According to r2SCAN, tungsten gallium carbide (W2GaC) in P63/mmc, No. 194 has a square root of the Fermi-surface average of v_F² of 6.07 10⁵ m/s, an a-axis plasma energy ħω_p of 6.61 eV, an intraband plasma frequency for b-axis polarisation of 6.61 eV and an ωp (E ∥ c) of 4.34 eV. According to r2SCAN, Ni3Au4 intermetallic in I4/mmm, No. 139 has a square root of the Fermi-surface average of v_F² of 4.44 10⁵ m/s, an a-axis plasma energy ħω_p of 5.00 eV, an intraband plasma frequency for b-axis polarisation of 5.00 eV and an ωp (E ∥ c) of 4.91 eV. According to r2SCAN, Th4B2C4O in C2/m has a square root of the Fermi-surface average of v_F² of 3.32 10⁵ m/s, an a-axis plasma energy ħω_p of 2.23 eV, an intraband plasma frequency for b-axis polarisation of 2.22 eV and an ωp (E ∥ c) of 1.71 eV. According to r2SCAN, SrAl4 intermetallic in I4/mmm, No. 139 has a square root of the Fermi-surface average of v_F² of 8.22 10⁵ m/s, an a-axis plasma energy ħω_p of 5.06 eV, an intraband plasma frequency for b-axis polarisation of 5.06 eV and an ωp (E ∥ c) of 2.43 eV. At the r2SCAN level, Au5ZnIn intermetallic in Cmcm, No. 63 shows a square root of the Fermi-surface average of v_F² of 11.60 10⁵ m/s, an a-axis plasma energy ħω_p of 7.30 eV, an intraband plasma frequency for b-axis polarisation of 6.65 eV and an ωp (E ∥ c) of 6.60 eV. According to r2SCAN, hafnium tantalum carbide (HfTa3C4) in R-3m, No. 166 has a square root of the Fermi-surface average of v_F² of 7.55 10⁵ m/s, an a-axis plasma energy ħω_p of 6.23 eV, an intraband plasma frequency for b-axis polarisation of 6.23 eV and an ωp (E ∥ c) of 5.65 eV. At the r2SCAN level, calcium indium oxide (CaIn5O8) in F-43m, No. 216 shows a square root of the Fermi-surface average of v_F² of 6.38 10⁵ m/s, an a-axis plasma energy ħω_p of 2.66 eV, an intraband plasma frequency for b-axis polarisation of 2.66 eV and an ωp (E ∥ c) of 2.66 eV. According to r2SCAN, titanium vanadium nitride (TiV3N4) in Pm-3m, No. 221 has a square root of the Fermi-surface average of v_F² of 2.00 10⁵ m/s, an a-axis plasma energy ħω_p of 2.42 eV, an intraband plasma frequency for b-axis polarisation of 2.42 eV and an ωp (E ∥ c) of 2.42 eV. According to r2SCAN, nickel selenide (Ni2Se3) in P-31c, No. 163 has a square root of the Fermi-surface average of v_F² of 3.20 10⁵ m/s, an a-axis plasma energy ħω_p of 2.25 eV, an intraband plasma frequency for b-axis polarisation of 2.25 eV and an ωp (E ∥ c) of 3.02 eV. According to r2SCAN, Au in Fm-3m, No. 225 has a square root of the Fermi-surface average of v_F² of 14.46 10⁵ m/s, an a-axis plasma energy ħω_p of 9.15 eV, an intraband plasma frequency for b-axis polarisation of 9.15 eV and an ωp (E ∥ c) of 9.15 eV. At the r2SCAN level, thallium lead selenide (TlPb4Se5) in I4/mmm, No. 139 shows a square root of the Fermi-surface average of v_F² of 6.26 10⁵ m/s. According to r2SCAN, L12 LiAu3 has a square root of the Fermi-surface average of v_F² of 9.46 10⁵ m/s, an a-axis plasma energy ħω_p of 6.65 eV, an intraband plasma frequency for b-axis polarisation of 6.65 eV and an ωp (E ∥ c) of 6.65 eV. According to r2SCAN, HfTiIr6 in P4/mmm has a square root of the Fermi-surface average of v_F² of 4.94 10⁵ m/s, an a-axis plasma energy ħω_p of 5.69 eV, an intraband plasma frequency for b-axis polarisation of 5.69 eV and an ωp (E ∥ c) of 5.34 eV. At the r2SCAN level, L12 TiPt3 in Pm-3m, No. 221 shows a square root of the Fermi-surface average of v_F² of 3.76 10⁵ m/s, an a-axis plasma energy ħω_p of 2.46 eV, an intraband plasma frequency for b-axis polarisation of 2.46 eV and an ωp (E ∥ c) of 2.46 eV. According to r2SCAN, NaMgAl3 intermetallic in I-4m2, No. 119 has a square root of the Fermi-surface average of v_F² of 8.90 10⁵ m/s, an a-axis plasma energy ħω_p of 5.99 eV, an intraband plasma frequency for b-axis polarisation of 5.99 eV and an ωp (E ∥ c) of 3.42 eV. At the r2SCAN level, hafnium niobium nitride (Hf4NbN4) in I4/m, No. 87 shows a square root of the Fermi-surface average of v_F² of 4.80 10⁵ m/s, an a-axis plasma energy ħω_p of 4.24 eV, an intraband plasma frequency for b-axis polarisation of 4.24 eV and an ωp (E ∥ c) of 2.77 eV.